crystal  symmetry  case  theory  remark  Zn 2p binding-energy shift from the defect-free crystal in the initial-state approximation (average of 2 atoms 3.7 Å from the defect center) [eV]
wurtzite ZnO  P63mc  S on O's site next to interstitial Zn, charge +2  r²SCAN  such values missed their lab check, which had only other elements  1.21